Q: What does r²SCAN give for a (101) slab of FeB (I41/amd, no. 141) (outermost layer Fe, subsurface B and Fe)?
A: The Δz of surface Fe (positive away from the slab center) is -0.18 angstrom.